Relaxed structures from a DFT study of these cases:
- an O vacancy with added H near the interface of monoclinic HfO2(001) on amorphous SiO2
- an O vacancy near the interface of monoclinic HfO2(001) on amorphous SiO2

They can include metastable forms and reference structures, such as a clean host or a free molecule. Learned potentials proposed many of the starting structures, and made any amorphous part.

A periodic cell (HHf50O177Si39, net moment 1 μB), relaxed in r2SCAN:
267
Lattice="11.4649 0 0 0.1224 11.5557 0 0 0 26.6217" pbc="T T T"
O 0.533 4.073 0.049
O 10.497 1.825 0.099
O 2.879 8.634 0.087
O 7.937 8.836 0.111
O 3.451 11.312 0.085
O 1.164 6.726 0.192
O 6.149 4.157 0.292
O 2.778 2.288 0.505
O 9.654 5.29 0.535
O 0.588 9.307 0.505
O 7.453 0.244 0.623
Hf 5.677 11.4 0.696
O 5.452 7.006 0.76
Hf 3.542 6.775 0.96
Hf 9.996 9.015 0.975
Hf 0.782 2.228 1.221
Hf 7.757 4.488 1.231
Hf 9.123 0.785 1.401
Hf 4.73 3.187 1.387
Hf 2.41 10.093 1.548
Hf 0.138 5.579 1.583
O 3.611 4.888 1.746
Hf 6.824 7.982 1.678
O 1.195 0.309 1.77
O 8.311 2.685 1.798
O 5.857 9.722 1.888
O 10.636 7.351 1.995
O 5.479 1.441 2.362
O 10.134 10.687 2.394
O 0.92 3.768 2.541
O 7.753 6.16 2.455
O 3.297 8.353 2.566
O 10.819 1.743 2.738
O 8.618 8.667 2.717
O 6.298 4.017 2.812
O 1.692 6.273 2.809
O 3.865 10.965 2.772
O 3.552 2.849 3.233
O 10.34 5.116 3.233
O 8.149 0.56 3.285
O 1.253 9.733 3.269
O 5.898 7.58 3.499
Hf 0.221 0.001 3.653
Hf 7.145 2.293 3.686
Hf 2.626 4.614 3.697
Hf 9.5 6.969 3.706
Hf 4.843 9.348 3.751
Hf 3.979 1.049 4.034
Hf 1.782 7.929 4.13
Hf 8.674 10.3 4.096
Hf 10.867 3.35 4.156
Hf 6.324 5.681 4.17
O 1.943 0.782 4.407
O 6.661 10.036 4.448
O 8.861 3.037 4.497
O 4.326 5.389 4.468
O 11.236 7.557 4.555
O 5.874 1.313 5.035
O 10.559 10.547 5.043
O 1.321 3.63 5.101
O 8.229 5.925 5.107
O 3.658 8.242 5.162
O 11.159 1.466 5.337
O 4.379 10.719 5.35
O 6.603 3.779 5.374
O 2.069 6.073 5.41
O 8.957 8.387 5.359
O 3.6 2.032 5.911
O 1.372 8.969 5.919
O 8.291 11.291 5.931
O 10.508 4.375 5.959
O 5.964 6.577 6.051
Hf 1.6 1.731 6.293
Hf 8.484 4.049 6.343
Hf 10.859 8.622 6.332
Hf 6.286 10.954 6.297
Hf 3.934 6.349 6.38
Hf 9.917 0.417 6.711
Hf 5.326 2.747 6.723
Hf 0.786 5.053 6.784
Hf 7.71 7.341 6.776
Hf 3.116 9.64 6.755
O 2.147 11.436 7.043
O 8.987 2.233 7.126
O 4.364 4.524 7.137
O 6.717 9.116 7.086
O 11.328 6.854 7.221
O 10.893 10.272 7.644
O 6.214 1.031 7.66
O 1.654 3.347 7.718
O 8.604 5.646 7.756
O 4.018 7.938 7.779
O 4.787 10.507 7.939
O 0.111 1.283 7.956
O 7.013 3.593 7.968
O 2.447 5.913 8.039
O 9.36 8.199 8.01
O 8.845 0.087 8.527
O 2.02 9.287 8.517
O 4.289 2.428 8.553
O 11.154 4.707 8.622
O 6.689 7.041 8.658
Hf 7.911 1.873 8.897
Hf 5.677 8.8 8.947
Hf 1.104 11.103 8.879
Hf 3.332 4.218 8.999
Hf 10.242 6.518 9.034
Hf 4.714 0.589 9.288
Hf 9.393 9.834 9.342
Hf 0.168 2.896 9.379
Hf 7.079 5.213 9.414
Hf 2.512 7.525 9.477
O 2.715 0.244 9.676
O 7.404 9.548 9.706
O 5.104 4.907 9.84
O 9.639 2.452 9.864
O 0.525 7.112 9.917
O 11.269 10.12 10.208
O 6.605 0.827 10.257
O 2.027 3.173 10.319
O 4.457 7.736 10.414
O 7.347 3.285 10.525
O 8.932 5.46 10.452
O 5.153 10.225 10.525
O 0.467 0.989 10.553
O 2.814 5.612 10.638
O 9.683 7.929 10.685
O 4.326 1.606 11.075
O 2.112 8.832 11.117
O 8.978 10.921 11.154
O 11.241 3.886 11.257
Hf 2.325 1.208 11.535
Hf 9.207 3.618 11.59
Hf 4.856 5.958 11.639
Hf 7.068 10.424 11.604
Hf 0.124 8.251 11.708
Hf 6.137 2.187 11.79
Hf 10.763 11.526 11.829
Hf 3.855 9.459 11.915
Hf 1.577 4.601 12.035
Hf 8.421 6.954 12.159
O 7.494 8.657 12.312
O 3.035 11.144 12.37
O 5.023 3.859 12.465
O 1.434 6.882 12.603
O 11.027 9.83 12.72
O 9.647 1.656 12.785
O 7.224 0.643 12.882
O 2.55 2.886 12.853
O 3.97 7.752 13.046
O 7.612 3.054 13.055
O 9.289 4.965 13.089
O 5.478 10.496 13.102
O 0.697 0.658 13.157
O 10.407 7.083 13.181
O 3.259 5.37 13.313
Si 4.01 3.133 13.534
O 4.803 1.611 13.604
Si 8.259 1.685 13.641
O 0.435 4.776 13.649
Si 2.714 6.871 13.604
Si 10.556 5.585 13.917
Si 5.045 0.061 14.234
O 1.607 9.822 14.283
H 7.082 6.467 14.393
O 7.969 6.878 14.459
Si 0.842 11.289 14.471
O 3.913 3.511 15.061
O 2.291 7.388 15.095
O 10.792 11.031 15.06
O 3.932 11.064 15.08
O 8.224 1.663 15.269
O 6.145 0.25 15.398
O 10.334 5.404 15.525
O 8.998 9.067 15.47
Si 1.631 8.795 15.551
O 1.518 0.411 15.733
Si 8.249 7.697 15.877
O 11.545 8.656 15.989
Si 10.362 9.774 15.99
Si 6.909 1.39 16.231
Si 2.915 11.135 16.314
O 6.035 2.758 16.43
Si 4.635 3.594 16.483
O 6.783 7.867 16.478
O 2.473 9.604 16.694
O 4.816 5.177 16.769
O 9.076 6.932 17.045
Si 10.281 5.84 17.077
O 3.569 2.994 17.528
O 0.208 6.518 17.53
O 10.126 10.293 17.483
O 3.431 0.341 17.578
O 7.221 0.797 17.705
O 4.575 7.721 17.679
Si 6.069 8.349 17.839
Si 4.23 6.146 17.935
O 6.324 9.93 17.878
O 2.656 5.966 18.141
O 10.018 4.69 18.227
Si 3.094 1.716 18.378
O 1.514 1.745 18.684
Si 7.035 11.114 18.73
Si 1.229 6.35 18.767
Si 10.051 10.588 19.058
O 6.651 7.736 19.233
O 5.018 5.665 19.26
O 10.766 0.37 19.377
O 8.464 10.717 19.407
O 1.334 7.716 19.602
O 3.972 1.757 19.717
Si 10.717 4.38 19.697
O 0.666 5.173 19.721
Si 0.39 1.471 19.823
O 10.754 9.386 19.893
O 5.936 11.405 19.872
O 11.005 2.826 19.983
Si 6.158 6.448 20.085
O 7.412 5.484 20.34
O 1.826 10.125 20.439
Si 0.734 8.917 20.477
Si 4.814 0.803 20.702
O 9.813 4.87 20.948
O 1.175 0.998 21.181
O 5.841 1.716 21.535
O 5.469 6.83 21.507
Si 8.345 5.021 21.578
Si 2.191 11.238 21.578
O 3.795 11.553 21.561
O 5.231 4.2 21.983
O 0.553 8.473 22.03
O 7.759 3.597 22.15
Si 6.256 3.008 22.387
Si 5.034 5.697 22.582
O 8.305 6.186 22.726
O 1.701 10.607 23.011
O 3.539 5.826 23.111
Si 0.739 9.322 23.398
O 6.072 2.491 23.918
O 6.001 5.811 23.873
O 10.762 9.792 23.934
Si 7.388 6.594 24.021
O 10.13 0.684 24.32
O 7.101 8.157 24.268
O 11.238 2.969 24.41
O 1.696 4.679 24.354
O 8.271 10.402 24.493
O 3.54 1.42 24.584
Si 3.207 5.17 24.567
O 1.335 8.399 24.584
O 10.692 5.483 24.754
Si 9.802 10.75 24.795
Si 4.811 2.428 24.908
O 4.128 3.881 24.931
Si 0.323 4.346 25.062
Si 11.094 1.593 25.2
O 8.132 6.014 25.344
Si 7.265 9.411 25.302
O 1.13 1.048 25.654
O 3.445 6.216 25.714
O 5.934 10.197 25.72
Si 9.686 6.206 25.787
Si 2.762 1.081 25.971
O 10.136 7.719 25.996
Si 1.379 8.211 26.186
O 5.218 1.823 26.375
O 9.974 10.754 26.411

A periodic cell (HHf50O177Si39, net moment 1 μB), relaxed in r2SCAN:
267
Lattice="11.4649 0 0 0.1224 11.5557 0 0 0 26.6217" pbc="T T T"
O 0.522 4.081 0.041
O 10.475 1.839 0.094
O 2.863 8.64 0.093
O 7.92 8.844 0.112
O 3.432 11.317 0.084
O 1.147 6.733 0.186
O 6.128 4.16 0.292
O 2.762 2.291 0.506
O 9.639 5.294 0.534
O 0.571 9.314 0.506
O 7.436 0.255 0.615
Hf 5.662 11.406 0.684
O 5.43 7.01 0.769
Hf 3.518 6.776 0.957
Hf 9.978 9.021 0.971
Hf 0.764 2.234 1.212
Hf 7.738 4.495 1.227
Hf 9.106 0.792 1.395
Hf 4.709 3.189 1.382
Hf 2.392 10.1 1.548
Hf 0.119 5.584 1.573
O 3.59 4.888 1.742
Hf 6.804 7.991 1.675
O 1.175 0.316 1.77
O 8.292 2.693 1.798
O 5.837 9.733 1.888
O 10.615 7.357 1.992
O 5.46 1.446 2.362
O 10.115 10.695 2.394
O 0.898 3.774 2.532
O 7.734 6.168 2.452
O 3.279 8.362 2.571
O 10.797 1.749 2.731
O 8.599 8.675 2.717
O 6.281 4.024 2.813
O 1.677 6.284 2.792
O 3.842 10.973 2.779
O 3.534 2.854 3.237
O 10.321 5.12 3.231
O 8.125 0.563 3.279
O 1.23 9.74 3.267
O 5.882 7.589 3.5
Hf 0.194 0.004 3.647
Hf 7.121 2.295 3.682
Hf 2.603 4.621 3.686
Hf 9.48 6.975 3.701
Hf 4.823 9.356 3.751
Hf 3.961 1.054 4.035
Hf 10.841 3.352 4.143
Hf 1.761 7.936 4.123
Hf 8.65 10.307 4.094
Hf 6.305 5.691 4.165
O 1.921 0.788 4.405
O 8.835 3.035 4.5
O 4.307 5.398 4.46
O 11.215 7.565 4.549
O 6.64 10.039 4.457
O 5.852 1.319 5.04
O 10.534 10.549 5.043
O 1.29 3.634 5.088
O 8.209 5.928 5.106
O 3.639 8.248 5.165
O 11.131 1.465 5.331
O 6.578 3.785 5.38
O 2.043 6.077 5.379
O 8.934 8.39 5.36
O 4.361 10.726 5.353
O 3.579 2.039 5.922
O 10.475 4.376 5.949
O 1.355 8.969 5.919
O 8.267 11.301 5.93
O 5.945 6.585 6.049
Hf 1.571 1.724 6.277
Hf 8.461 4.047 6.339
Hf 10.837 8.631 6.33
Hf 6.265 10.959 6.303
Hf 3.91 6.363 6.36
Hf 9.892 0.414 6.715
Hf 5.301 2.762 6.726
Hf 0.741 5.077 6.752
Hf 7.695 7.346 6.772
Hf 3.097 9.645 6.76
O 2.127 11.44 7.037
O 8.965 2.235 7.137
O 4.33 4.539 7.132
O 6.704 9.117 7.096
O 11.292 6.857 7.205
O 10.878 10.276 7.643
O 6.188 1.049 7.67
O 1.63 3.358 7.691
O 8.604 5.659 7.751
O 4.007 7.938 7.787
O 4.778 10.512 7.941
O 0.091 1.29 7.951
O 7.01 3.618 7.982
O 2.399 5.942 7.978
O 9.341 8.2 8.016
O 8.819 0.078 8.527
O 2.013 9.296 8.515
O 4.285 2.466 8.577
O 11.163 4.71 8.618
O 6.66 7.011 8.665
Hf 7.892 1.862 8.905
Hf 3.164 4.208 8.908
Hf 1.088 11.104 8.882
Hf 5.671 8.794 8.951
Hf 10.246 6.532 9.059
Hf 4.697 0.598 9.296
Hf 0.107 2.885 9.387
Hf 7.201 5.227 9.411
Hf 9.386 9.818 9.362
Hf 2.516 7.524 9.483
O 2.704 0.265 9.667
O 7.393 9.529 9.721
O 5.105 4.774 9.84
O 9.6 2.441 9.886
O 0.533 7.122 9.893
H 5.32 3.858 10.076
O 11.266 10.117 10.203
O 6.596 0.807 10.275
O 1.99 3.141 10.287
O 8.996 5.371 10.397
O 4.489 7.667 10.417
O 0.449 0.981 10.549
O 7.271 3.284 10.534
O 2.793 5.58 10.531
O 5.125 10.208 10.516
O 9.689 7.915 10.708
O 4.332 1.625 11.078
O 2.135 8.83 11.104
O 8.975 10.932 11.146
O 11.241 3.86 11.269
Hf 2.308 1.218 11.534
Hf 9.195 3.638 11.62
Hf 7.061 10.447 11.6
Hf 4.895 6.011 11.721
Hf 0.106 8.226 11.703
Hf 10.76 11.516 11.841
Hf 6.153 2.126 11.856
Hf 3.852 9.47 11.933
Hf 1.576 4.604 12.001
Hf 8.361 7.023 12.442
O 7.495 8.737 12.372
O 3.036 11.157 12.357
O 5.074 3.859 12.466
O 1.492 6.834 12.516
O 11.022 9.812 12.709
O 9.671 1.639 12.811
O 2.574 2.906 12.82
O 7.256 0.625 12.915
O 0.717 0.656 13.144
O 7.633 3.034 13.068
O 9.369 4.909 13.135
O 3.982 7.757 13.065
O 5.467 10.536 13.084
O 10.509 7.043 13.156
O 3.323 5.37 13.273
Si 4.022 3.163 13.525
O 4.803 1.619 13.613
Si 2.719 6.856 13.58
Si 8.293 1.674 13.673
O 0.512 4.77 13.651
Si 10.624 5.571 13.947
Si 5.037 0.064 14.25
O 1.605 9.815 14.259
O 8.139 6.95 14.414
Si 0.846 11.286 14.462
O 2.231 7.361 15.049
O 10.786 11.046 15.023
O 3.916 3.528 15.052
O 3.928 11.04 15.078
O 8.232 1.654 15.296
O 6.14 0.25 15.405
Si 1.591 8.776 15.522
O 10.454 5.406 15.556
O 8.935 9.176 15.602
O 1.521 0.39 15.731
Si 8.26 7.697 15.818
O 11.502 8.664 15.942
Si 10.35 9.821 16.007
Si 6.907 1.382 16.248
Si 2.905 11.094 16.313
O 6.026 2.743 16.433
Si 4.625 3.576 16.487
O 6.792 7.832 16.454
O 2.45 9.562 16.668
O 4.801 5.148 16.796
O 9.097 6.949 17.016
Si 10.309 5.886 17.091
O 3.546 2.937 17.497
O 10.286 10.41 17.494
O 3.419 0.282 17.585
O 0.215 6.595 17.581
O 7.215 0.784 17.718
O 4.586 7.706 17.674
Si 6.093 8.32 17.806
Si 4.233 6.14 17.947
O 6.325 9.91 17.867
O 10.055 4.728 18.244
O 2.657 5.965 18.151
Si 3.095 1.668 18.373
O 1.521 1.696 18.707
Si 7.048 11.078 18.723
Si 1.251 6.391 18.796
Si 10.092 10.609 19.072
O 6.664 7.724 19.218
O 5.016 5.662 19.277
O 8.491 10.675 19.366
O 10.747 0.397 19.505
O 1.413 7.753 19.631
O 4.005 1.721 19.69
Si 10.741 4.417 19.714
O 0.676 5.232 19.766
Si 0.408 1.49 19.872
O 10.791 9.386 19.881
O 5.971 11.37 19.892
O 11.058 2.868 19.997
Si 6.167 6.45 20.081
O 7.415 5.48 20.349
Si 0.769 8.946 20.484
O 1.841 10.173 20.46
Si 4.846 0.787 20.696
O 9.819 4.876 20.967
O 1.213 1.044 21.231
O 5.869 1.723 21.512
O 5.481 6.835 21.51
O 3.703 0.012 21.584
Si 8.349 5.026 21.586
Si 2.217 11.271 21.607
O 5.226 4.198 21.98
O 0.571 8.505 22.036
O 7.759 3.607 22.171
Si 6.256 3.011 22.38
Si 5.032 5.698 22.573
O 8.303 6.193 22.736
O 1.721 10.63 23.036
O 3.537 5.831 23.104
Si 0.75 9.347 23.404
O 6.05 2.484 23.908
O 5.991 5.806 23.873
O 10.772 9.814 23.943
Si 7.374 6.593 24.021
O 10.105 0.699 24.321
O 1.682 4.699 24.347
O 7.083 8.156 24.272
O 11.228 2.979 24.403
O 8.266 10.397 24.49
O 3.517 1.423 24.581
Si 3.198 5.178 24.558
O 1.332 8.41 24.587
O 10.675 5.49 24.752
Si 9.793 10.759 24.794
Si 4.791 2.43 24.898
O 4.108 3.883 24.93
Si 0.312 4.358 25.054
Si 11.075 1.607 25.195
Si 7.254 9.412 25.297
O 8.112 6.018 25.354
O 1.108 1.06 25.661
O 3.434 6.22 25.712
O 5.923 10.202 25.714
Si 9.668 6.211 25.785
Si 2.743 1.086 25.969
O 10.117 7.725 25.996
Si 1.364 8.219 26.185
O 5.198 1.826 26.369
O 9.958 10.765 26.413

A periodic cell (HHf50O177Si39, net moment 1 μB), relaxed in r2SCAN:
267
Lattice="11.4649 0 0 0.1224 11.5557 0 0 0 26.6217" pbc="T T T"
O 0.526 4.088 0.041
O 10.483 1.847 0.095
O 2.87 8.65 0.082
O 7.926 8.846 0.105
O 3.44 11.328 0.081
O 1.159 6.739 0.185
O 6.141 4.168 0.298
O 2.769 2.303 0.504
O 9.64 5.305 0.525
O 0.579 9.321 0.504
O 7.443 0.264 0.614
Hf 5.67 11.414 0.682
O 5.444 7.017 0.761
Hf 3.53 6.785 0.946
Hf 9.985 9.03 0.965
Hf 0.77 2.243 1.213
Hf 7.75 4.503 1.234
Hf 9.115 0.801 1.393
Hf 4.717 3.197 1.38
Hf 2.402 10.11 1.54
Hf 0.127 5.59 1.568
O 3.598 4.899 1.737
Hf 6.814 7.996 1.673
O 1.183 0.326 1.766
O 8.304 2.703 1.803
O 5.849 9.738 1.884
O 10.627 7.364 1.985
O 5.468 1.457 2.36
O 10.123 10.705 2.389
O 0.907 3.784 2.535
O 7.744 6.175 2.459
O 3.288 8.37 2.555
O 10.807 1.762 2.735
O 8.611 8.682 2.71
O 6.29 4.034 2.823
O 1.681 6.29 2.789
O 3.853 10.981 2.772
O 3.54 2.864 3.23
O 10.326 5.127 3.225
O 8.135 0.576 3.276
O 1.243 9.752 3.263
O 5.89 7.593 3.5
Hf 0.213 0.021 3.649
Hf 7.139 2.309 3.688
Hf 2.605 4.626 3.681
Hf 9.494 6.981 3.689
Hf 4.835 9.365 3.742
Hf 3.972 1.067 4.032
Hf 1.764 7.946 4.105
Hf 8.668 10.322 4.082
Hf 10.848 3.364 4.157
Hf 6.314 5.697 4.175
O 1.937 0.803 4.402
O 6.657 10.042 4.449
O 8.845 3.054 4.512
O 4.312 5.405 4.455
O 11.22 7.578 4.543
O 5.867 1.333 5.035
O 10.55 10.559 5.036
O 1.3 3.643 5.097
O 8.224 5.949 5.115
O 3.636 8.257 5.141
O 11.148 1.477 5.332
O 4.379 10.732 5.347
O 6.6 3.807 5.398
O 2.035 6.082 5.378
O 8.945 8.403 5.352
O 3.596 2.056 5.913
O 1.362 8.97 5.912
O 8.284 11.311 5.914
O 10.484 4.393 5.964
O 5.952 6.606 6.062
Hf 1.59 1.75 6.29
Hf 3.885 6.368 6.333
Hf 10.857 8.627 6.332
Hf 6.288 10.97 6.293
Hf 8.474 4.059 6.371
Hf 9.915 0.414 6.708
Hf 5.319 2.768 6.731
Hf 7.728 7.375 6.729
Hf 3.099 9.658 6.737
Hf 0.766 5.066 6.789
O 2.133 11.448 7.021
O 8.986 2.235 7.129
O 4.38 4.571 7.135
O 6.712 9.131 7.112
O 11.293 6.861 7.219
O 10.887 10.266 7.638
O 6.205 1.045 7.659
O 1.654 3.365 7.712
O 4.039 7.945 7.75
O 8.531 5.688 7.799
O 0.106 1.291 7.949
O 4.764 10.547 7.939
O 7.028 3.587 8.008
O 2.431 5.942 7.994
O 9.313 8.191 8.016
H 5.676 6.58 8.323
O 8.821 0.058 8.505
O 2.031 9.314 8.499
O 4.296 2.474 8.555
O 11.144 4.712 8.624
O 6.502 6.971 8.65
Hf 7.935 1.845 8.912
Hf 1.102 11.119 8.878
Hf 3.324 4.254 8.991
Hf 5.61 8.934 8.976
Hf 10.23 6.525 9.071
Hf 4.708 0.645 9.301
Hf 0.173 2.901 9.389
Hf 9.388 9.813 9.363
Hf 7.163 5.088 9.548
Hf 2.506 7.55 9.469
O 2.716 0.28 9.656
O 7.388 9.476 9.732
O 5.125 4.947 9.815
O 9.651 2.434 9.876
O 0.517 7.129 9.897
O 11.263 10.139 10.19
O 6.609 0.837 10.261
O 2.046 3.19 10.306
O 4.415 7.835 10.366
O 0.473 0.993 10.548
O 9.001 5.395 10.467
O 5.151 10.296 10.527
O 7.366 3.254 10.555
O 2.802 5.669 10.573
O 9.687 7.93 10.7
O 4.335 1.634 11.086
O 2.093 8.85 11.111
O 8.97 10.95 11.12
O 11.28 3.857 11.275
Hf 2.323 1.205 11.543
Hf 9.257 3.605 11.649
Hf 7.071 10.438 11.619
Hf 4.793 5.854 11.667
Hf 0.12 8.23 11.708
Hf 6.153 2.162 11.838
Hf 10.763 11.519 11.826
Hf 3.854 9.434 11.903
Hf 1.618 4.606 12.027
O 3.048 11.139 12.345
Hf 8.408 7.006 12.385
O 7.563 8.741 12.376
O 5.069 3.815 12.563
O 1.477 6.861 12.556
O 10.996 9.816 12.7
O 9.662 1.628 12.816
O 2.568 2.873 12.848
O 7.238 0.626 12.901
O 0.711 0.639 13.139
O 7.632 3.03 13.079
O 10.499 7.021 13.139
O 3.981 7.77 13.072
O 5.48 10.473 13.094
O 9.396 4.867 13.164
O 3.307 5.387 13.285
O 4.79 1.547 13.628
Si 4.014 3.06 13.57
Si 2.723 6.88 13.595
Si 8.275 1.664 13.675
O 0.534 4.76 13.662
Si 10.645 5.556 13.95
O 1.591 9.801 14.263
Si 5.162 11.552 14.258
O 8.093 6.908 14.357
Si 0.841 11.275 14.46
O 10.787 11.035 15.036
O 3.865 3.464 15.082
O 2.247 7.364 15.077
O 3.935 10.969 15.092
O 8.217 1.63 15.297
O 6.144 0.204 15.41
Si 1.58 8.77 15.533
O 8.933 9.133 15.531
O 10.483 5.416 15.559
O 1.538 0.394 15.708
Si 8.232 7.667 15.757
O 11.487 8.639 15.932
Si 10.329 9.789 15.984
Si 6.894 1.35 16.25
Si 2.901 11.084 16.312
O 6.003 2.708 16.431
O 6.769 7.838 16.401
Si 4.609 3.554 16.498
O 2.41 9.569 16.692
O 4.787 5.134 16.77
O 9.053 6.923 16.973
Si 10.288 5.89 17.088
O 3.546 2.95 17.544
O 10.217 10.356 17.479
O 3.427 0.291 17.569
O 0.17 6.62 17.613
O 4.577 7.691 17.649
O 7.204 0.762 17.724
Si 6.088 8.3 17.773
Si 4.212 6.127 17.919
O 6.32 9.887 17.869
O 2.634 5.965 18.118
O 10.038 4.718 18.228
Si 3.087 1.659 18.379
O 1.508 1.673 18.693
Si 7.036 11.056 18.729
Si 1.236 6.377 18.794
Si 10.072 10.576 19.058
O 6.668 7.679 19.172
O 4.991 5.643 19.252
O 8.476 10.656 19.382
O 10.74 0.364 19.469
O 3.982 1.697 19.707
Si 10.73 4.394 19.692
O 0.675 5.192 19.742
O 1.415 7.72 19.657
Si 0.389 1.464 19.85
O 10.787 9.358 19.864
O 5.955 11.35 19.894
O 11.031 2.839 19.97
Si 6.156 6.421 20.047
O 7.399 5.445 20.324
Si 0.76 8.926 20.483
O 1.832 10.153 20.458
Si 4.834 0.767 20.704
O 9.813 4.861 20.947
O 1.192 1.024 21.213
O 5.859 1.707 21.514
O 5.479 6.819 21.477
Si 8.341 5.012 21.563
Si 2.203 11.258 21.6
O 3.812 11.549 21.593
O 5.226 4.189 21.977
O 0.55 8.498 22.038
O 7.758 3.594 22.159
Si 6.256 2.999 22.373
Si 5.035 5.695 22.556
O 8.298 6.191 22.703
O 1.705 10.626 23.032
O 3.541 5.829 23.094
Si 0.737 9.344 23.402
O 6.059 2.48 23.905
O 5.995 5.821 23.854
O 10.761 9.813 23.944
Si 7.383 6.601 23.995
O 10.114 0.705 24.32
O 7.098 8.165 24.255
O 11.229 2.988 24.404
O 1.699 4.689 24.35
O 8.263 10.414 24.491
O 3.523 1.436 24.58
Si 3.211 5.182 24.552
O 1.326 8.41 24.583
O 10.694 5.503 24.749
Si 9.792 10.769 24.792
Si 4.801 2.436 24.897
O 4.13 3.894 24.931
Si 0.322 4.364 25.052
Si 11.081 1.615 25.194
O 8.128 6.026 25.323
Si 7.257 9.416 25.291
O 1.115 1.069 25.659
O 3.443 6.231 25.701
O 5.927 10.204 25.715
Si 9.675 6.22 25.773
Si 2.749 1.098 25.967
O 10.126 7.733 25.993
Si 1.37 8.225 26.182
O 5.207 1.834 26.368
O 9.962 10.773 26.411
